{"formula": "CrMn6GaN2", "sg": "P4/mmm", "xc": "DFT-r2SCAN", "volume per atom [Å³/atom]": 13}
{"formula": "Ta2Ni9Ag", "sg": "P4/mmm", "xc": "DFT-r2SCAN", "volume per atom [Å³/atom]": 12}